{"formula": "ZnGaPO", "sg": "Pca2₁, no. 29", "xc": "r²SCAN+rVV10", "density [g/cm³]": 4.47, "energy above competing phases [meV/atom]": 114, "cohesive energy [eV/atom]": 3.78}
{"formula": "dicobalt boride (Co₂B)", "sg": "Immm, no. 71", "case": "spin polarisation off", "xc": "DFT-r2SCAN", "density [g/cm³]": 7.81, "cohesive energy [eV/atom]": 5.11, "states at Fermi level [per eV per atom]": 1.315, "experimental value": "Co2B (I4/mcm): density 8.048 g/cm³ (X-ray)"}
{"formula": "Cd₃In₂S₆", "sg": "R3, no. 146", "xc": "r²SCAN+rVV10", "density [g/cm³]": 4.46, "energy above competing phases [meV/atom]": 60, "cohesive energy [eV/atom]": 3.27}
{"formula": "Cu₃Si₃B₂", "sg": "P1̄, no. 2", "xc": "DFT-r2SCAN", "density [g/cm³]": 4.79, "energy above competing phases [meV/atom]": 119, "states at Fermi level [per eV per atom]": 0.21}
{"formula": "Sb₂SiSe₇", "sg": "P1, no. 1", "xc": "r²SCAN+rVV10", "density [g/cm³]": 4.93, "energy above competing phases [meV/atom]": 91, "cohesive energy [eV/atom]": 3.14}
{"formula": "La₅SnSi₂O", "sg": "I4/mcm, no. 140", "xc": "DFT-r2SCAN", "density [g/cm³]": 5.72, "energy above competing phases [meV/atom]": -23, "cohesive energy [eV/atom]": 5.25, "states at Fermi level [per eV per atom]": 0.62}
{"formula": "chalcopyrite-type zinc tin phosphide", "xc": "DFT-r2SCAN", "density [g/cm³]": 4.52, "energy above competing phases [meV/atom]": -26, "cohesive energy [eV/atom]": 3.15, "experimental value": "density 4.527 g/cm³ (chalcopyrite, X-ray)"}
{"formula": "NiAl2O5", "sg": "C2/m", "xc": "r²SCAN+U", "density [g/cm³]": 4.07, "energy above competing phases [meV/atom]": 103}